Formula  Symmetry  Case  Method  Result
Sn4GeTe5  R-3m  (11-20) face, 4.4 Å film  mBEEF  electron affinity (EA) 3.96 eV
Zn2GeSiN4  Pm  neutral Si-on-Ge antisite, 32-atom cell, from the pure elements  DFT-HSE06  formation energy E_f -2.29 eV